[r²SCAN] rhombohedral V₃WZr₂ [R3̄m, rhombohedral], at the lattice parameters of Zr₂WMo₃: mean nearest-neighbor separation = 2.838 Å, V-site bond length averaged over the 6 nearest neighbours = 2.685 Å
[r²SCAN] trigonal InGaAsBi [P3m1, trigonal], at the lattice parameters of InGaPBi: mean nearest-neighbor separation = 2.543 Å, As-site bond length averaged over the 4 nearest neighbours = 2.582 Å
[r²SCAN] Ti2InAlC [P4/mmm], on the lattice of Sc2InAlC: mean nearest-neighbor separation = 2.333 Å, Ti-site bond length averaged over the 2 nearest neighbours = 2.304 Å
[r²SCAN] orthorhombic GaIn₃SbAs₃ [Amm2, orthorhombic], +3.6% (100) biaxial strain, out-of-plane dimension fixed: mean nearest-neighbor separation = 2.641 Å, shortest bond length from In to its first coordination sphere = 2.690 Å, largest In–ligand distance in the first coordination shell = 2.887 Å
[r²SCAN] MnZnSn [P4/nmm], on the lattice of MnZnGe: mean nearest-neighbor separation = 2.542 Å, Sn-site bond length averaged over the 9 nearest neighbours = 2.736 Å
[r²SCAN] tetragonal Au₂Pb₅O₈ [I4/mmm, tetragonal], at the lattice parameters of Ba₅Au₂O₈: mean nearest-neighbor separation = 2.240 Å, Pb-site bond length averaged over the 8 nearest neighbours = 2.834 Å
[r²SCAN] rhombohedral Al₄Cu [R3̄m, rhombohedral], at the lattice parameters of AgAl₄: mean nearest-neighbor separation = 2.729 Å, Cu-site bond length averaged over the 12 nearest neighbours = 2.753 Å
[r²SCAN] hexagonal Cu₂Ti [P6/mmm, hexagonal], at the lattice parameters of TiAg₂: mean nearest-neighbor separation = 2.696 Å, Cu-site bond length averaged over the 11 nearest neighbours = 2.869 Å
[r²SCAN] rhombohedral Fe₃Cd₂Si [R3̄m, rhombohedral], +2.4% (0001) biaxial strain, out-of-plane dimension fixed: mean nearest-neighbor separation = 2.564 Å, shortest bond length from Fe to its first coordination sphere = 2.440 Å, largest Fe–ligand distance in the first coordination shell = 3.003 Å
[r²SCAN] cubic GaAlV₆ [Pm3̄, cubic] (remark: doubtful): mean nearest-neighbor separation = 2.453 Å
[HSE06+D3] rhombohedral Sb₂Se₂Te [R3̄m, rhombohedral], +4.5% shear, axes [112̄0] and [0001]: mean nearest-neighbor separation = 2.843 Å, shortest bond length from Se to its first coordination sphere = 2.776 Å, largest Se–ligand distance in the first coordination shell = 2.793 Å
[PBEsol] AlB2-type scandium diboride [P6/mmm, hexagonal], +1.6% (0001) biaxial strain, out-of-plane dimension fixed: mean nearest-neighbor separation = 2.067 Å, shortest bond length from Sc to its first coordination sphere = 2.532 Å, largest Sc–ligand distance in the first coordination shell = 2.532 Å
[r²SCAN] CsRb3TeHI [Imm2], +4.5% shear strain between [100] and [010]: mean nearest-neighbor separation = 3.208 Å, shortest bond length from Te to its first coordination sphere = 3.608 Å, largest Te–ligand distance in the first coordination shell = 4.076 Å
[r²SCAN] Ba2GeO4 [Ama2], on the lattice of Sr2GeO4: mean nearest-neighbor separation = 1.936 Å
[HSE06] monoclinic Zr₂Te₃SeCl₄ [Cm, monoclinic], +1.5% shear, axes [100] and [010]: mean nearest-neighbor separation = 2.566 Å, shortest bond length from Se to its first coordination sphere = 2.501 Å, largest Se–ligand distance in the first coordination shell = 3.124 Å
[r²SCAN] monoclinic OsRbCsO₂F₄ [Cm, monoclinic], +3% (001) biaxial strain, out-of-plane dimension fixed: mean nearest-neighbor separation = 2.153 Å, largest Cs–ligand distance in the first coordination shell = 3.423 Å
[HSE06] brookite titanium(IV) oxide, +6.75% shear, axes [100] and [001]: mean nearest-neighbor separation = 1.869 Å, shortest bond length from Ti to its first coordination sphere = 1.829 Å, largest Ti–ligand distance in the first coordination shell = 2.106 Å
[r²SCAN] hexagonal BaAs [P6̄m2, hexagonal], at the lattice parameters of BaSb: mean nearest-neighbor separation = 3.116 Å, mean first-shell distance ⟨R⟩ for the As site = 2.639 Å
[HSE06] trigonal WMoAgCs₃O₈ [P3m1, trigonal], at the lattice parameters of Cs₃NaMoWO₈: mean nearest-neighbor separation = 2.094 Å, Ag-site bond length averaged over the 6 nearest neighbours = 2.607 Å
[r²SCAN] rhombohedral MgP₃ [R3̄m, rhombohedral], at the lattice parameters of AlP₃: mean nearest-neighbor separation = 2.255 Å, Mg-site bond length averaged over the 6 nearest neighbours = 2.583 Å
[PBEsol] cubic AlAu₂Ce [Fm3̄m, cubic], at the lattice parameters of CeAu₂In: mean nearest-neighbor separation = 3.031 Å, Al-site bond length averaged over the 8 nearest neighbours = 3.031 Å
[r²SCAN] hexagonal plumbous oxide [P6₃/mmc, hexagonal], at the lattice parameters of BaO: mean nearest-neighbor separation = 2.742 Å, Pb-site bond length averaged over the 6 nearest neighbours = 2.742 Å
[r²SCAN] orthorhombic PbSi₄C [Imm2, orthorhombic], -3.6% [010] uniaxial strain, lateral dimensions fixed: mean nearest-neighbor separation = 2.185 Å
[r²SCAN] rhombohedral ZnPbSeTe [R3m, rhombohedral], at the lattice parameters of HgZnSeTe: mean nearest-neighbor separation = 2.591 Å, Pb-site bond length averaged over the 4 nearest neighbours = 2.810 Å